Au2 Y3 Zn1 (P4/mmm, tetragonal), (110) facet, film thickness 7.5 Å by DFT (r2SCAN) → vacuum work function 3.44 eV
Mg1 O2 Zn1 (P-421m, tetragonal), neutral Mg antisite on the Zn site (site 1 of 2), supercell size: 32 atoms, reference: pure elements by DFT (LDA) (remark: doubtful: it includes the strain energy of another functional's geometry) → ΔE_f -2.08 eV
Ga1 In3 P2 Sb2 (R3m, rhombohedral), (11-20) facet, film thickness 6.5 Å by r2SCAN+D3(BJ)-ATM → ionization potential (IP) 5.12 eV
Co1 Ni2 Pd1 (P3m1, trigonal), (11-20) facet, film thickness 6.4 Å by hybrid DFT (HSE06) (remark: doubtful: the run may have ended in a false, metastable or unconverged electronic or spin state) → density of electronic states g(E) within roughly 0.2 eV on either side of the Fermi level 0.236 states/eV per atom, electron spin polarization in an energy window around E_F -2.54 %, largest local magnetic moment (spin contribution) 2.270 Bohr magnetons
Cu2 Na2 S4 Zr1 (C2/m, monoclinic), (010) facet, film thickness 7.4 Å by SCAN+rVV10 → computed band gap 1.69 eV
Al1 N2 Sc1 (P3m1, trigonal), Sn at the Al position (site 1 of 2), site fraction 1/8 by DFT (r2SCAN) (remark: doubtful) → net magnetic moment of the simulation cell (spin only) 0.499 Bohr magnetons, largest local magnetic moment (spin contribution) 0.071 Bohr magnetons
Mn2 Si2 Y1 (I4/mmm, tetragonal), Cr at the Mn position, site fraction 1/10 by hybrid DFT (HSE06) (remark: doubtful: the cell isn't fully relaxed) → density of electronic states g(E) within roughly 0.4 eV on either side of the Fermi level 0.273 states/eV per atom, electron spin polarization in an energy window around E_F -22.20 %, net magnetic moment of the simulation cell (spin only) 39.07 Bohr magnetons, largest local magnetic moment (spin contribution) 4.089 Bohr magnetons
Nb1 O1, thin (110)-oriented layer, ca. 10 Å thick, outermost niobium exchanged for tantalum by DFT-PBEsol → density of electronic states g(E) within roughly 0.2 eV on either side of the Fermi level 0.598 states/eV per atom
Pd5Se (C2/m), (100) surface, 11.5 Å film by DFT (r2SCAN) → avg. NN distance r_NN 2.508 Å, slab thickness between the outermost nuclei 10.36 Å, minimum atomic pair distance r_min 2.339 Å
Ag1 Cr4 Mn1 Se8 (I-4m2, tetragonal), As at the Se position (next to 3 Cr and 1 Mn), site fraction 1/16 by r2SCAN+rVV10 → density of electronic states g(E) within roughly 0.4 eV on either side of the Fermi level 0.264 states/eV per atom, electron spin polarization in an energy window around E_F 64.77 %, net magnetic moment of the simulation cell (spin only) 31.02 Bohr magnetons, largest local magnetic moment (spin contribution) 4.294 Bohr magnetons
Cd1 Cu2 Se3 Si1 Te1 (Cm, monoclinic), (010) facet, film thickness 12.3 Å by hybrid DFT (HSE06) → specific surface energy 0.40 J/m^2
Bi2Sb4Se4Te5 (Cm) by PET-OMAD-S+D3(BJ) (machine-learned potential) → heat of formation -0.21 eV/atom
S2 Si1 (P21/c, monoclinic), In at the Si position, 25% In doping by r2SCAN+D3(BJ) → cell parameter a 6.096 Å, unit cell dimension b 7.840 Å, c-axis length 5.907 Å, doped-site bond distance d_avg, averaged over the 4 nearest neighbours 2.488 Å, relative change in mean atomic volume 2.878 %
Cl2 H1 La1 (Cmcm, orthorhombic) by rVV10 → conduction-band effective mass 2.80 m_e
Cd4 Hg1 S4 Se1 (Cm, monoclinic), (010) facet, film thickness 8.3 Å by DFT-PBEsol → specific surface energy 0.36 J/m^2
C5 Hf1 Ta4 (I4/m, tetragonal), (001) facet, film thickness 6.7 Å by hybrid DFT (HSE06) → vacuum work function 3.19 eV